Calculated properties

* AlCr(BO3)2 [R-3], temperature: 300, mass of: Al, mass: 58.9: Boltzmann equation in r²SCAN+U, with Al's mass set to 58.9 r2SCAN+U BTE mode-averaged phonon linewidth normalized by frequency at 300 K with mass substitution on one element 0.65 %, fraction of κ_L due to wave-like tunneling at 300 K from the r2SCAN+U Boltzmann transport equation with one element's atomic mass altered 0.94 %, τ_4ph⁻¹/τ_tot⁻¹ of heat-carrying modes (300 K, BTE, r²SCAN+U, modified mass for one element) 2.2 %, mean free path above which phonons carry half of the heat at 300 K (Boltzmann transport equation, r²SCAN+U, altered mass for one element) 74.9 nm
* NaFePtO4 [Pmc21], temperature: 300, mass of: Pt, mass: 55.9: Boltzmann equation in r²SCAN+U, with Pt's mass set to 55.9 r2SCAN+U BTE mode-averaged phonon linewidth normalized by frequency at 300 K with mass substitution on one element 1.30 %, fraction of κ_L due to wave-like tunneling at 300 K from the r2SCAN+U Boltzmann transport equation with one element's atomic mass altered 5.03 %, τ_4ph⁻¹/τ_tot⁻¹ of heat-carrying modes (300 K, BTE, r²SCAN+U, modified mass for one element) 8.3 %, mean free path above which phonons carry half of the heat at 300 K (Boltzmann transport equation, r²SCAN+U, altered mass for one element) 30.3 nm